Al16Ni7ZnO32 (space group Cm) / r2SCAN+U / formation energy -2.77 eV/atom
LiSc2Rh3 (space group P4/mmm) / r2SCAN / formation energy -0.77 eV/atom
HfIrGe (space group Pnma) / r2SCAN / formation energy -0.90 eV/atom
Zn7CdSr16P16 (space group P1) / HSEsol / formation energy -1.06 eV/atom
LuSi2 (space group I4/mmm) / r2SCAN / formation energy -0.22 eV/atom
cesium manganate (space group Pnma) / r2SCAN+U / formation energy -1.71 eV/atom
AlGaAg2S4 (space group I-4) / HSE06 / formation energy -0.77 eV/atom
TiCrAs2 (space group P-3m1) / r2SCAN / formation energy -0.73 eV/atom
Zn16Hg7Mg8GeS32 (space group P-42m) / r2SCANh / formation energy -0.96 eV/atom
ilmenite-type cadmium metagermanate / r2SCAN / formation energy -1.63 eV/atom
Sr2PtGa (space group R3m) / r2SCAN+rVV10 / formation energy -0.70 eV/atom
SnAl4O7 (space group Pmn2_1) / HSE06 / formation energy -2.74 eV/atom
Al16C8SeS7 (space group I-4) / r2SCANh / formation energy -0.72 eV/atom
MoIn32Hg7Se24 (space group P1) / r2SCAN+rVV10 / formation energy -0.38 eV/atom
cubic strontium chloride / r2SCAN+rVV10 / formation energy -2.92 eV/atom; vs experimental value: formation enthalpy = -828.4 kJ/mol (298 K)
GaPd2Mg2 (space group Immm) / r2SCAN / formation energy -0.62 eV/atom